Simulation summary

Si(111), with one OH on each top Si atom, reaction O-H* + AlMe3 → O-AlMe2* + CH4 (first ligand exchange), 1.15 nm² cell | rev-vdW-DF2//r2SCAN+rVV10 (remark: r2SCAN+rVV10 missed its lab check on barriers) | activation energy Ea measured from the adsorbed state: 0.47 eV | transition-state energy relative to the separated reactants: -0.62 eV | Ea,rev (from adsorbed products): 1.46 eV
a-Si:H (10% H, H12Si108 cell), reaction Si-H + CH3OH → Si-OCH3 + H2 of one molecule with one Si-H bond, at one 1.5 Å bond picked as typical, with the attacked Si bonded to H at 1.50, Si at 2.33, Si at 2.35 and Si at 2.48 Å, and the leaving H to 1 Si | r2SCAN on r2SCAN+rVV10 geometries (remark: barely checked against measurements; a learned potential made the glass; other bonds change too; probably about 0.2 eV too low, to judge by coupled cluster on molecules; the highest of 2 saddles) | transition-state energy above the molecule's lowest state beside the bond: 2.38 eV
low-cristobalite SiO2(101) carrying 4.9 single silanol (≡Si–OH) sites per nm², etch step (*NH)Si(CH3)3 + HCl(g) → *NH2 + SiCl(CH3)3(g) (HCl breaking the last Si-N back bond), 1.63 nm² cell | RPBE//r2SCAN+rVV10 (remark: r2SCAN+rVV10 missed its lab check on barriers; a higher saddle may lie on the way; the saddle covers only a later part of the step) | Ea (from the adsorbed state): 0.99 eV | transition-state energy relative to the separated reactants: 0.68 eV
(110) surface of zinc-blende ZnS with a H2S coverage of one per top Zn, one third of it dissociated into SH and H, etch step *Zn + *SH + HCl(g) → *Zn-Cl + H2S(g) (HCl turning SH into H2S), 1.22 nm² cell | RPBE//r2SCAN+rVV10 (remark: not checked against measurements; the reference surface relaxed to a lower form) | Ea from the adsorbed state: 0.59 eV | transition-state energy relative to the separated reactants: 0.59 eV | Ea,rev (from the adsorbed products): 0.06 eV
pristine rutile GeO2(110), etch step *GeF + HF(g) → *GeF-F + H (on 1 O) (HF splitting its H-F bond; once the site has reacted with 1 HF), 1.07 nm² cell | rev-vdW-DF2//r2SCAN+rVV10 (remark: not checked against measurements; a higher saddle may lie on the way; other bonds change too; sensitive to the slab's thickness) | Ea (from the adsorbed state): 1.08 eV | transition-state energy relative to the separated reactants: 0.32 eV | reverse barrier: 0.27 eV
AlN(10-10), with one OH on each top Al and one H on each top N, etch step *Al + *OH + HF(g) + NH3(g) → *Al-F + H2O(g) + NH3(g) (HF turning OH into H2O, with NH3 as the proton's relay), 0.93 nm² cell | r2SCAN+rVV10 (remark: not checked against measurements; a higher saddle may lie on the way; the saddle covers only a later part of the step; the surface is metastable, as it has a lower form) | Ea from the start of the path: 0.41 eV | transition-state energy relative to the separated reactants: -1.09 eV | overall Ea (max. rise from any state to a later one, incl. desorption): 1.17 eV
β-Si3N4(0001) surface with 6.0 NH2 groups and 6.0 NH groups per nm², etch step (*N)GeF3 + HF(g) → *NH + GeF4(g) (HF breaking the last Ge-N back bond; once the site has reacted with 2 HF; Ge in place of the reacting Si atom; the site also has a dative bond to *NH; the site also has a dative bond to *NH2), 1.50 nm² cell | HSE06-D3(BJ)//r2SCAN+rVV10 with a ωB97M-V cluster correction (remark: r2SCAN+rVV10 missed its lab check on barriers; a higher saddle may lie on the way; other bonds change too; the reference surface relaxed to a lower form) | Ea (from the adsorbed state): 1.61 eV | transition-state energy relative to the separated reactants: 1.03 eV
monoclinic HfO2(001) bearing 7.6 bridging OH per nm² (hydroxylated), reaction O-H* + BCl3 → O-BCl2* + HCl (first ligand exchange), 1.06 nm² cell | r2SCAN+rVV10 (remark: this method missed its lab check on barriers; a higher saddle may lie on the way; a lower path may exist) | activation energy Ea measured from the adsorbed state: 1.04 eV | transition-state energy relative to the separated reactants: -1.00 eV | Eb,rev from an intermediate state: 1.68 eV
(0001)-oriented LaF3 surface, ligand transfer F* + Zn(acac)2 → acac* + ZnF(acac), which hands acac to a top La atom (originally bonded to 9 F), 1.33 nm² cell | r2SCAN+rVV10 (remark: this method missed its lab check on barriers; a higher saddle may lie on the way; a lower path may exist) | Ea from the adsorbed state: 1.04 eV | transition-state energy relative to the separated reactants: -0.96 eV | Ea,rev (from the adsorbed products): 0.19 eV | overall activation barrier including product desorption (maximum energy increase from any state to a subsequent one): 2.74 eV
hydroxylated In2O3 (bixbyite) (111), 3.4 bridging OH/nm^2, reaction O-SnMe(NMe2)2* + H2O → O-SnMe(NMe2)(OH)* + HNMe2 (co-reactant's ligand exchange; following O-H* + SnMe(NMe2)3 → O-SnMe(NMe2)2* + HNMe2; the grafted Sn is bonded to one O of the surface), 1.78 nm² cell | r2SCAN+rVV10 (remark: this method missed its lab check on barriers; the barrier may be largely the molecule's release from another site) | Ea from the adsorbed state: 0.52 eV | transition-state energy relative to the separated reactants: -0.40 eV | activation energy of the reverse reaction starting from the adsorbed products: 0.45 eV | effective energy barrier including the desorption step (largest climb from any state to any later state): 0.56 eV
otherwise unpassivated AlSb(110) surface, reaction PH3(g) + Cl* → PH2* + HCl(g) (exchange with a surface group; the molecule's H atom bonds to the surface group's Cl atom, and the rest of the molecule stays on the surface) at a surface Al atom, a neighbouring Sb bears H, 1.61 nm² cell | HSE06-D3(BJ)//r2SCAN+rVV10 (remark: not checked against measurements; no saddle was found) | Ea from the adsorbed state: 2.34 eV
a-CaMgSi2O6, reaction Si-O + HF → Si-F + H-O of one molecule with one Si-O bond, mean over 2 typical bonds | rev-vdW-DF2 on r2SCAN+rVV10 geometries (remark: barely checked against measurements; a learned potential made the glass; probably about 0.2 eV too low, to judge by coupled cluster on molecules; the search is unsure in glasses with a metal; many such bonds gave no path; the molecule may have easier ways to react; includes the molecule's move from another atom, where it may react more easily) | transition-state energy above the molecule's lowest state beside the bond: 1.42 eV
H-passivated InN(0001), except at the reaction site, reaction NH2* + H* → NH3(g) (recombinative desorption) at two neighbouring top atoms (In-NH2 and In-H), H on three top atoms in four, 1.30 nm² cell | HSE06-D3(BJ)//r2SCAN+rVV10 (remark: r2SCAN+rVV10 missed its lab check on barriers; the surface rearranged as it relaxed) | activation energy barrier (Ea): 1.38 eV
ZnF2(110) with a single ZnF2 unit added, ligand transfer F* + AlCl(CH3)2 → CH3* + AlFCl(CH3), which hands CH3 to the added Zn atom (originally bonded to 5 F), 1.65 nm² cell | HSE06-D3(BJ)//r2SCAN+rVV10 (remark: r2SCAN+rVV10 missed its lab check on barriers; a higher saddle may lie on the way; a surface atom is also pulled from its site) | Ea from the adsorbed state: 0.39 eV | transition-state energy relative to the separated reactants: -1.93 eV | Ea,rev (from the adsorbed products): 0.83 eV
hydroxylated α-Al2O3(0001), with 15.3 bridging OH per nm², reaction O-H* + P(NMe2)3 → O-P(NMe2)2* + HNMe2 (first ligand exchange), 1.37 nm² cell | r2SCAN+rVV10 (remark: this method missed its lab check on barriers; a lower path may exist) | activation energy Ea measured from the adsorbed state: 2.23 eV | transition-state energy relative to the separated reactants: 1.39 eV | Ea,rev (from adsorbed products): 2.40 eV | overall Ea (max. rise from any state to a later state, incl. desorption): 2.23 eV
(100)-oriented HfF4 surface, ligand transfer F* + Ga(CH3)3 → CH3* + GaF(CH3)2, which hands CH3 to a top Hf atom (originally bonded to 6 F), 1.52 nm² cell | ωB97M-V//r2SCAN+rVV10 (remark: r2SCAN+rVV10 missed its lab check on barriers; a lower path may exist) | Ea from the adsorbed state: 0.10 eV | transition-state energy relative to the separated reactants: -0.92 eV | Ea,rev (from the adsorbed products): 0.21 eV
TiN(111), with a full layer of O in the places of the next N, and H on one O in three, reaction O-H* + Si2Cl6 → O-Si(SiCl3)Cl2* + HCl (first ligand exchange; SiCl3 = trichlorosilyl), 0.93 nm² cell | rev-vdW-DF2//r2SCAN+rVV10 (remark: r2SCAN+rVV10 missed its lab check on barriers) | Ea from the adsorbed state: 0.96 eV | transition-state energy relative to the separated reactants: 0.36 eV | activation energy of the reverse reaction starting from the adsorbed products: 1.10 eV | effective energy barrier including the desorption step (largest climb from any state to any later state): 0.96 eV
bare GaP(110), etch step (*P)2(*PH)GaF → the surface without it + GaF(g) (GaF leaving; once the site has reacted with 1 HF), 1.25 nm² cell | r2SCAN+rVV10 (remark: not checked against measurements; a spin crossing wasn't calculated; a structure isn't fully relaxed; it's only for a move to another site; its electronic state is in doubt; the saddle may be that of another motion) | forward activation energy: 3.17 eV | Ea,rev (from the adsorbed products): 1.18 eV
bare germanium (001) wafer surface, 2×1 reconstructed, reaction Si3H8(g) → SiH(SiH3)2* + H* (dissociative adsorption; SiH(SiH3)2 goes to the Sn atom and H to the Ge atom) at neighbouring atoms of two dimers in one row (bare Ge and bare Sn), 2.56 nm² cell | rev-vdW-DF2//r2SCAN+rVV10 (remark: r2SCAN+rVV10 missed its lab check on barriers; a state with two lone dangling bonds may have a lower, spin-polarized form) | Ea from the adsorbed state: 0.68 eV | transition-state energy relative to the separated reactants: 0.07 eV | reverse barrier: 1.21 eV | max(Ej − Ei) over all states i and later states j of the reaction path: 0.68 eV
clean GaAs(110), reaction Ga(C2H5)3(g) → Ga(C2H5)2* + C2H5* (dissociative adsorption; Ga(C2H5)2 goes to the As atom and C2H5 to the Ga atom) at two top atoms that face each other across a trough (bare Ga and bare As), 1.35 nm² cell | HSE06-D3(BJ)//r2SCAN+rVV10 (remark: r2SCAN+rVV10 missed its lab check on barriers) | Ea from the adsorbed state: 0.02 eV | transition-state energy relative to the separated reactants: -1.50 eV | reverse barrier: 0.20 eV | max(Ej − Ei) over all states i and later states j of the reaction path: 0.02 eV
a-Zn2SiO4, reaction Zn-O + H2 → Zn-H + H-O of one molecule with one Zn-O bond, at one 3.4 Å bond picked for a low transition state, with the attacked Zn bonded to 3 O, and the leaving O to 1 Si and 1 Zn at angles of 107° and 120° to the bond | PBE0-D3(BJ) on r2SCAN+rVV10 geometries (remark: barely checked against measurements; a learned potential made the glass; other bonds change too; probably about 0.2 eV too low, to judge by coupled cluster on molecules; the search is unsure in glasses with a metal; reducing the cations instead may be far more favourable; the attacked bond doesn't fully break) | transition-state energy above the molecule's lowest state beside the bond: 0.09 eV
H-terminated diamond(100)-(2×1) with one H per dimer atom, etch step (*C)2(*CH)CH → the surface without it + CH2(g) (CH2 leaving, with its neighbour's H), 1.01 nm² cell | rev-vdW-DF2//r2SCAN+rVV10 (remark: r2SCAN+rVV10 missed its lab check on barriers; a spin crossing wasn't calculated; for the first to leave a perfect terrace; its electronic state is in doubt; no saddle was found; other bonds change too) | forward activation energy: 10.58 eV
otherwise clean Si(001)-(2×1) with rebonded SB step edges, reaction Br* + H* → HBr(g) (recombinative desorption) at the two atoms of the upper terrace's last dimer (Ge-Br and Ge-H), 4.73 nm² cell | HSE06-D3(BJ)//r2SCAN+rVV10 (remark: r2SCAN+rVV10 missed its lab check on barriers; a structure isn't fully relaxed; no saddle was found; the steps were kept buckled, though a level form with spins is lower in some methods) | activation energy barrier (Ea): 2.10 eV
otherwise unpassivated GaN(10-10) surface, reaction H2O(g) + Cl* → OH* + HCl(g) (exchange with a surface group; the molecule's H atom bonds to the surface group's Cl atom, and the rest of the molecule stays on the surface) at a surface Ga atom, a neighbouring N bears H, 1.32 nm² cell | RPBE//r2SCAN+rVV10 (remark: not checked against measurements; no saddle was found) | Ea from the adsorbed state: 2.05 eV